Computed values

InSbSe (space group Pnma) | r2SCAN+rVV10 | theoretical density 5.92 g cm⁻³ | decomposition energy (negative if stable) -20 meV atom⁻¹ | cohesive energy 3.17 eV per atom
orthorhombic ScInS₃ (space group Fddd) | r2SCAN meta-GGA | bulk modulus B 53 GPa
rhombohedral Ge₃Te₄ (space group R3̄m) | Boltzmann equation in r2SCAN+rVV10 | wave-like tunneling fraction of the lattice thermal conductivity at room temperature from r2SCAN with van der Waals corrections 8.85 % | r2SCAN+vdW average phonon linewidth-to-frequency ratio at room temperature 2.6 %
cubic RbOs₂O₆ (space group Fd3̄m) | r2SCAN meta-GGA | magnetic moment per atom 0.0 μB per atom
cubic Ta₃In (space group Pm3̄n) | r2SCAN, from the optical spectrum | conduction-electron plasma energy 4.52 eV
trigonal BiTeI (space group P3m1) | HSE06 with spin-orbit coupling | bandgap calculated using HSE06 with SOC 0.44 eV | HSE06 spin splitting at the valence band maximum 245 meV | CB-edge spin splitting Δc from HSE06 315 meV | linear spin-splitting coefficient at the conduction band minimum (HSE06) 3.49 eV Å | HSE06 Rashba fraction of the CBM spin texture 100 % | fraction of the CBM spin texture along a single axis (HSE06) 50 %; vs lab value: optical gap 0.46 eV (E parallel to c, possibly direct transition)
orthorhombic Y₂GaS (space group Cmcm), temperature: 300 | Boltzmann equation in PBEsol | average phonon linewidth-to-frequency ratio at room temperature from the Boltzmann transport equation with PBEsol 1.11 % | κC/(κP + κC) at room temperature (PBEsol phonon BTE) 1.42 %
monoclinic LiGaGe₂O₆ (space group C2/c) | r2SCAN+U | volume 11 Å3/atom
Heusler LiAg₂Sn (space group Fm3̄m) | r2SCAN meta-GGA | theoretical density 7.81 g cm⁻³ | decomposition energy (negative if stable) 10 meV atom⁻¹ | cohesive energy 2.83 eV per atom | DOS(EF) 0.23 per eV per atom
triclinic NbSb₃O₇ (space group P1̄) | r2SCAN+rVV10 | maximum acousto-optical figure of merit n⁶p²/(ρv³) for longitudinal sound waves 65.70 10⁻¹⁵ s³/kg | highest value of the Brillouin figure n⁷p²/(ρv) 918.5 10⁻⁹ m² s/kg | orientation-averaged dn/dp 29.79 10⁻³ per GPa | maximum stress-optic constant C 27.74 per TPa
monoclinic Mg₂Ag₅(0 1 0) surface (space group C2/c) | r2SCAN meta-GGA | surface energy 0.9 J/m²
monoclinic CaAgInSe₃ (space group Cm) | r2SCAN+rVV10 | formation enthalpy -1.0 eV per atom
HfSi2O6 (space group C2/c) | r2SCAN meta-GGA | formation enthalpy -3.2 eV per atom
rhombohedral Ca₂Hf₇O₁₆ (space group R3̄) | HSE06 hybrid DFT | a-axis lattice thermal conductivity at room temperature (BTE, HSE06) 4.50 W/m-K | BTE-calculated LTC along the b axis at room temperature using HSE06 4.50 W/m-K | phonon thermal conductivity along c at room temperature from Boltzmann transport calculations with the HSE06 hybrid functional 4.27 W/m-K | mean free path above which phonons carry half of the heat at room temperature (Boltzmann transport, HSE06) 37.1 nm | orientation-averaged phonon thermal conductivity at room temperature excluding phonon-isotope scattering (BTE with the HSE06 hybrid functional) 4.43 W/m-K | four-phonon scattering fraction for heat-carrying phonons at room temperature (BTE, HSE06) 4.6 %
CdInPS (space group R3m) | G₀W₀@r2SCAN (with r2SCAN's spin-orbit coupling added) | calculated G0W0+SOC direct band gap 1.61 eV | calculated G₀W₀+SOC gap difference Eg(direct) − Eg(fundamental) 0.00 eV
orthorhombic ordered ZnTe₀.₈S₀.₂ (space group Imm2) | r2SCAN+rVV10 | lattice contribution to the thermal conductivity at room temperature, maximized over direction (Boltzmann equation, r2SCAN functional) 10.12 W/m-K
CaTi(BO3)2 (space group R-3) | r2SCAN meta-GGA | volume 10 Å3/atom
alpha-Si₃N₄(213̄0) surface (space group P31c) | r2SCAN meta-GGA (remark: may be polar) | surface energy 3.0 J/m²; vs lab value: Si3N4 (phase not stated): mean surface energy 1.8 J/m² (clean powder)
tetragonal Y₂Ni₄ZnSi₃(1 0 3) surface (space group P4̄m2), no spin | r2SCAN meta-GGA | surface energy 1.7 J/m²
Mn3Fe2 (space group R-3m) | r2SCAN meta-GGA | bulk modulus B 100 GPa
RaTa8O14 (space group Pbam) | r2SCAN's bands fitted to HSE06's (with spin-orbit coupling) | Eg used (HSE06+SOC) 0.98 eV
orthorhombic CaLaNi₂ (space group Amm2) | r2SCAN meta-GGA | rigidity modulus 19 GPa | Young's modulus (Y) 51 GPa
tetragonal GdZnSi₃ (space group I4mm) | r2SCAN+rVV10 (remark: the magnetic order is undecided) | magnetic moment per atom 0.0 μB per atom
tetragonal SrCuGe₃ (space group I4mm) | r2SCAN meta-GGA | rigidity modulus 36 GPa | Young's modulus (Y) 93 GPa
orthorhombic AgZn₆Ga₆(0 1 0) surface (space group Immm) | r2SCAN meta-GGA (remark: perhaps lowered by a distortion) | surface energy 0.4 J/m²
alpha-Mg2V2O7 (space group P21/c) | derived from the Bethe-Salpeter equation (on r2SCAN's bands, from G0W0's gap), with any spin-orbit correction | E_opt (lowest bright exciton, with any SOC correction) 3.93 eV
monoclinic Ag₂In₂GeS₆ (space group Cc) | BSE on r2SCAN | X-ray linear dichroism (XLD) at the sulfur K edge 0.39 Mb | BSE core-exciton binding energy of the first S K-edge peak -0.1 eV
stannite Cu₂HgGeTe₄ | HSE06 with spin-orbit coupling where it matters, over all directions | electron effective mass m* 0.15 m_e
monoclinic Zr₂NiGe₂ (space group C2/m) | r2SCAN meta-GGA | formation enthalpy -0.8 eV per atom
trigonal GaGeO₃ (space group P3̄1m), temperature: 300 | Boltzmann equation in PET-MAD, on a structure that the potential relaxed and DFT didn't | κC/(κP + κC) at room temperature (phonon BTE, ML potential) 1.72 % | 4-phonon scattering normalised by total scattering for heat-transporting modes at room temperature (phonon Boltzmann equation, MLFF) 3.8 % | MLIP-BTE mean free path Λ50 at 50% thermal conductivity accumulation at room temperature 124.2 nm | lattice thermal conductivity κa at room temperature (Boltzmann transport, ML potential) 25.92 W/m-K | κ_lat along the b axis at room temperature from the phonon Boltzmann equation with a machine-learned potential 25.92 W/m-K | κph ∥ c (300 K, BTE, ML potential) 15.34 W/m-K
Ga3AlP4 (space group P-43m) | r2SCAN meta-GGA | rigidity modulus 56 GPa | Young's modulus (Y) 139 GPa
BaPb(BO3)2 (space group R-3) | Meep, on r2SCAN with the gap of HSE06 | wire-grid ER (193 nm) 11.1 dB | transmittance of the wire-grid polarizer at 193 nm 44 %